Simulation summary

- ordered Mg₀.₂₅Zn₀.₇₅Co (P4/mmm, no. 123): rVV10 formation enthalpy 0.1 eV/atom
- MoMn₂Ga (Fm-3m, no. 225): MACE-MPA-0 (machine-learned potential) formation enthalpy -0.1 eV/atom